With PBEsol on HSE06 geometries, we obtain for the model's 61 N atoms bonded to three Si in the amorphous Si3N4 in a stack of Si3N4 on Si(111) (remark: atoms' shifts narrowly missed their lab check; one small model of the interface) an average initial-state nitrogen 1s core-level binding energy shift with respect to the mean line position within the amorphous Si3N4 of 0.11 eV, a minimum initial-state N 1s core-level shift relative to the mean line inside the amorphous Si3N4 of -0.87 eV and a maximum initial-state N 1s core-level shift relative to the mean line inside the amorphous Si3N4 of 0.98 eV.

Calculations on the model's 16 N atoms bonded to two Al and two Ga in the Al0.25Ga0.75N in a stack of SiO2/Al0.25Ga0.75N (polar faces) with PBEsol on HSE06 geometries (remark: atoms' shifts narrowly missed their lab check; one small model of the interface) yield a ⟨ΔEB⟩ of N 1s (initial state, zero at the mean line inside the Al0.25Ga0.75N) of -0.16 eV, a minimum initial-state N 1s core-level shift relative to the mean line inside the Al0.25Ga0.75N of -0.69 eV and a N 1s core-level BE shift (initial state, highest value, relative to the mean inside the Al0.25Ga0.75N) of 0.12 eV.

Calculations on the model's 14 N atoms bonded to two Si and one H in the amorphous Si3N4 in a stack of model 2 of the SiO2/Si3N4 interface with PBEsol on HSE06 geometries (remark: atoms' shifts narrowly missed their lab check; one small model of the interface) yield an average initial-state nitrogen 1s core-level binding energy shift with respect to the mean line position within the amorphous Si3N4 of -0.17 eV, a minimum initial-state N 1s core-level shift relative to the mean line inside the amorphous Si3N4 of -0.85 eV and a maximum initial-state N 1s core-level shift relative to the mean line inside the amorphous Si3N4 of 0.37 eV.